Computed values

Crystal & System & Theory & Remark & Result \\
\hline
As vacancy near the pseudomorphic Al$_{0.25}$Ga$_{0.75}$As/GaAs(001) interface & in GaAs, 3.5 Å from interface 1, bonded to 4 Ga atoms & HSE & one site in one model; this method missed its lab check & trap energy E$_{T}$ − E$_{V}$ for the +1/-1 transition, with respect to the GaAs valence band 0.68 eV; trap depth below the GaAs conduction band edge, +1/-1 transition 0.57 eV; trap energy E$_{T}$ − E$_{V}$ for the +1/-1 transition, with respect to the Al$_{0.25}$Ga$_{0.75}$As valence band 0.81 eV; trap depth below the Al$_{0.25}$Ga$_{0.75}$As conduction band edge, +1/-1 transition 0.76 eV \\
an O vacancy near the interface of HfO2 on Ga-terminated GaAs(001) & 5.7 Å into the amorphous HfO2 from interface 2, the lower cation-terminated (001) face of GaAs against HfO2, at a site bonded to 3 Hf & HISS & one site in one model; one charge is only metastable; not converged with the cell's size; the same calculation in HSE06 missed its lab check & trap energy E$_{T}$ − E$_{V}$ for the +1/0 transition, with respect to the GaAs valence band 3.02 eV \\
an O vacancy near the interface of Al2O3 on Ga-terminated GaAs(001) & 1.3 Å into the amorphous Al2O3 from interface 2, the lower cation-terminated (001) face of GaAs against Al2O3, at a site bonded to 2 Al + 1 Ga & TASK & one site in one model; not converged with the cell's size; a lower structure may be missing; the same calculation in HSE06 missed its lab check & trap energy E$_{T}$ − E$_{V}$ for the +2/+1 transition, with respect to the GaAs valence band 0.41 eV \\